optB88-vdW gives PtWNb14 (space group Cmmm, no. 65) an electronic density of states near the Fermi level (within about 0.4 eV) of 1.034 states/eV per atom.
MS0 gives a 2D form of Mn2PbI6 (space group C2/m, no. 12) (layer number N = 1) an IP of 6.06 eV.